Calculated properties

With LDA, we obtain for Ni2SiGe [P4/mmm] a volume per atom of 11.6 Å^3/atom.
With PBE, we obtain for NdRu3Si2 [P6/mmm] a volume per atom of 16.8 Å^3/atom.